Ga3PAs2 (I-4m2)
functional: r2SCAN
volume per atom: 21.9 Å3/atom

Al2SeSCl2 (Pm)
functional: LDA
volume per atom: 23.3 Å3/atom

CsZn2GaSe4 (I222)
functional: TM
volume per atom: 29.4 Å3/atom

RhNiMg2 (P4/mmm)
functional: PBEsol
volume per atom: 14.1 Å3/atom

Cd2Zn2S3Te (Amm2), at 4 GPa
functional: PBEsol
volume per atom: 22.6 Å3/atom

normal spinel magnesium orthotitanate
functional: PET-MAD-S 1.6 (machine-learned potential)
volume per atom: 10.5 Å3/atom

Y2NBi (P4/nmm), -2% biaxial strain in the (110) plane
functional: PBEsol
volume per atom: 21.9 Å3/atom

stannite-type Cu2ZnGeTe4
functional: r2SCAN
volume per atom: 27.2 Å3/atom

In6PSb5 (C222)
functional: GAM
volume per atom: 36.2 Å3/atom

SrPbCdO2ICl (Cm)
functional: MACE-MPA-0 (machine-learned potential)
volume per atom: 25.6 Å3/atom

MgLa2HfO6 (R3)
functional: PBEsol
volume per atom: 12.9 Å3/atom

Mg2Zn4Se5Te (P3)
functional: r2SCAN
volume per atom: 24.9 Å3/atom

Sc4Ag4Al3Ga (Imm2)
functional: HSE06
volume per atom: 18.9 Å3/atom

La2Ag6AlGa3 (P-6m2)
functional: HSE06
volume per atom: 20.6 Å3/atom

Li2Zn2PSb (R3m)
functional: LDA
volume per atom: 17.4 Å3/atom

Zr6PtSi2 (P-62m)
functional: PBEsol
volume per atom: 19.4 Å3/atom